Calculated properties

Formula, Space group, Theory, Computed band gap [eV]
Rb6ClBr5, C2/m, HSE06@PBE, 5.27